Calculations on a vacancy–zirconium defect pair (v_O–Zr_Y) in cubic yttrium sesquioxide (charge 0, spin 1/2, on the Y site with 6 O at a mean 2.28 Å, about C1 symmetry, nucleus: Y with 5 O at 2.22 to 2.35 Å, 3.76 Å from the atom with the most spin) with r2SCAN on HSE06 geometries (remark: the isotropic part lacks core polarization) yield a ⁸⁹Y isotropic hyperfine coupling constant of -17.5 MHz and an anisotropic ⁸⁹Y hyperfine parameter b (A∥ = a + 2b) of -2.07 MHz.